## wurtzite AlN (space group P63mc), B on Al's site next to Ca on Al's site, charge +1, spin 1, about C1 symmetry, nucleus: N with 3 Al at 1.88 to 1.95 Å and 1 Ca at 2.92 Å, with the most spin
HSE06 results
¹⁴N isotropic hyperfine coupling constant: 13.2 MHz
axial part b of the ¹⁴N hyperfine interaction (A∥ = a_iso + 2b): 18.3 MHz
e²Qq/h (¹⁴N): 5.46 MHz
asymmetry of the EFG tensor: 0.09
spin-up minus spin-down electron count in the atom's Voronoi cell: 0.825 electrons
site-projected net spin of s character (PAW sphere): 0.020 electrons

## GaN, F_N–Zn_Ga complex, charge 0, spin 1/2, about C1 symmetry, nucleus: N with 4 Ga at 1.94 to 1.96 Å, 1.96 Å from the atom with the most spin, the lower in isotropic coupling's size of 2 such
r²SCAN on HSE06 geometries results
remark: this charge is never the stable one; in a test radical the isotropic part was over 25% off the all-electron value
¹⁴N isotropic hyperfine coupling constant: 28.0 MHz
axial part b of the ¹⁴N hyperfine interaction (A∥ = a_iso + 2b): 2.68 MHz

## hexagonal BN, N_B–N_B complex, at the measured lattice, charge -1, spin 1/2, about C1 symmetry, nucleus: N with 1 N at 1.40 Å and 1 B at 1.41 Å, 2.21 Å from the atom with the most spin
HSE06 results
remark: a lower, rearranged state exists
¹⁴N isotropic hyperfine coupling constant: 48.9 MHz
axial part b of the ¹⁴N hyperfine interaction (A∥ = a_iso + 2b): 12.3 MHz
e²Qq/h (¹⁴N): 5.16 MHz
asymmetry of the EFG tensor: 0.45
spin-up minus spin-down electron count in the atom's Voronoi cell: 0.216 electrons
site-projected net spin of s character (PAW sphere): 0.018 electrons

## beta-Si3N4 (space group P63/m, hexagonal), Pd_Si defect, charge -3, spin 1/2, about C1 symmetry, nucleus: N with 2 Si at 1.63 to 1.65 Å and 1 Pd at 2.01 Å, 2.01 Å from the atom with the most spin
r²SCAN on HSE06 geometries results
remark: in a test radical the isotropic part was over 25% off the all-electron value
¹⁴N isotropic hyperfine coupling constant: 8.51 MHz
axial part b of the ¹⁴N hyperfine interaction (A∥ = a_iso + 2b): 2.37 MHz